rev-vdW-DF2 predicts that the band of the skeletal bend at CH bonded to two C and Hf (mixed with the skeletal bend at Hf bonded to five C, N and two O; bend of CH bonded to two C and Hf; 2 modes per cell) at the reacting site before the step O-H* + (O)2Hf(C5H5)(NMe2)* → (O)3Hf(C5H5)* + HNMe2 (earlier: HfCp(NMe2)3 binds at O-H and loses NMe2 as HNMe2, then the grafted group loses NMe2 as HNMe2 to another O-H) on amorphous SiO2 surface with 4.1 OH groups per nm² (1.5 nm² cell) (remark: such values missed their lab check in r2SCAN+rVV10; one small patch, and a learned potential made the glass) has an intensity-weighted average harmonic wavenumber of 833 cm⁻¹. rev-vdW-DF2 gives the band of the wag of GeH2 bonded to C and Si (mixed with the rock of CH3 bonded to Ge; one mode per cell) at the reacting site after the step GeH3CH3(g) → GeH2CH3* + H* (at the two atoms of one dimer (bare Si and bare Si)) on clean Si(001)-2×1 (2.4 nm² cell) (remark: the product may have lower forms) a harmonic normal-mode frequency of 623 cm⁻¹. PBEsol gives the band of the C-H stretch of CH3 bonded to Mo and Si (the higher in wavenumber of 2 such; 2 modes per cell) at the reacting site before the step Cl* + SiMe3* → SiMe3Cl (earlier: SiMe3Cl dissociates at its bond to Cl) on bare Mo(110) (1.1 nm² cell) (remark: such values missed their lab check in r2SCAN+rVV10) an intensity-weighted average harmonic wavenumber of 2964 cm⁻¹. PBEsol gives the band of the symmetric Ir-O stretch of OH bonded to two Ir (one mode per cell) at the reacting site after the step Ru(EtCp)2 → C14H17Ru* + H* (Ru(EtCp)2 dissociates at a C-H bond of an ethyl's CH3) on Ir(111) covered by a quarter monolayer of fcc-hollow O in a (2×2) structure (1.0 nm² cell) (remark: such values missed their lab check in r2SCAN+rVV10; the product may have lower forms) a harmonic normal-mode frequency of 417 cm⁻¹. PBEsol predicts that the band of the antisymmetric N-H stretch of hydrogen-bonded NH2 bonded to Hf and Si (mixed with the N-H stretch of weakly hydrogen-bonded NH2 bonded to Hf and Si; one mode per cell) at the reacting site after the step N-H* + HfI4 → N-HfI3* + HI on β-Si3N4(0001) with 6.0 NH2 and 6.0 NH per nm² (1.5 nm² cell) (remark: such values missed their lab check in r2SCAN+rVV10; the product may have lower forms) has a harmonic normal-mode frequency of 3362 cm⁻¹. PBEsol at r2SCAN's lattice gives Hf-site Ca complexed with O-site N in monoclinic hafnium oxide (charge +3, at a 3-fold site of O, C1 symmetry, local vibrational mode: the 2nd highest of 2) (remark: its lab check passed, but had no case like this; the structure may be metastable in r2SCAN; may lie within the host's longitudinal optical band) a harmonic wavenumber for a supercell of 96 lattice sites with single-k-point sampling of 852 cm⁻¹. PBEsol gives the band of the O-H stretch of hydrogen-bonded OH bonded to In and Zr (one mode per cell) at the reacting site after the step O-ZrCl3* + H2O → O-ZrCl2(OH)* + HCl (earlier: ZrCl4 binds at O-H and loses Cl as HCl) on amorphous InGaZnO4 surface with 6.9 OH groups per nm² (1.2 nm² cell) (remark: such values missed their lab check in r2SCAN+rVV10; one small patch, and a learned potential made the glass; other bonds also changed, which the equation doesn't show; the product may have lower forms) a harmonic normal-mode frequency of 2632 cm⁻¹. r2SCAN+rVV10 gives the band of the umbrella of CH3 bonded to Pt (the lower in wavenumber of 2 such; 2 modes per cell) at the reacting site after the step Pt(MeCp)Me3 → C9H15Pt* + H* (Pt(MeCp)Me3 dissociates at a C-H bond of the ring's methyl) on Ru(0001), with a quarter layer of O in hcp hollows (2×2) (1.0 nm² cell) (remark: such values missed their lab check in r2SCAN+rVV10; the product may have lower forms) an intensity-weighted average harmonic wavenumber of 1234 cm⁻¹ and an ω_harm (D in place of H) of 945 cm⁻¹. r2SCAN+rVV10 predicts that a gain peak (mostly the antisymmetric deformation of CH3 bonded to N; the higher in wavenumber of 2 such) in the infrared difference spectrum (after less before, reacting groups only, field normal to the surface, 20 cm-1 line width) of the step SiMe3(NMe2) → SiMe3* + NMe2* on clean monoclinic ZrO2(-111) surface (1.3 nm² cell) (remark: such values missed their lab check in r2SCAN+rVV10; the product may have lower forms) has a harmonic normal-mode frequency of 1543 cm⁻¹. r²SCAN gives O-site P in zincite (zinc oxide) (charge 0, Cs symmetry, local vibrational mode: the highest of 3, in a phonon gap) (remark: its lab check passed, but had no case like this; may depend on the cell's size and k-points) a mode frequency (harmonic) of 346 cm⁻¹. HSE06 at r2SCAN's lattice gives O-site F complexed with Ge-site Si in tetragonal germanium dioxide (charge +1, C2v symmetry, local vibrational mode: the highest of 2, mostly of atoms other than the defect's Si and F) (remark: its lab check passed, but had no case like this; may lie within the host's longitudinal optical band) a mode frequency (harmonic) of 900 cm⁻¹. PBEsol predicts that the band of the symmetric W-O stretch of O bonded to Mo and three W (one mode per cell) at the reacting site after the step MoO2Cl* → MoO2* + Cl* (earlier: MoO2Cl2 dissociates at its bond to Cl) on clean W(110) (1.1 nm² cell) (remark: such values missed their lab check in r2SCAN+rVV10; other bonds also changed, which the equation doesn't show; the product may have lower forms) has a harmonic normal-mode frequency of 478 cm⁻¹.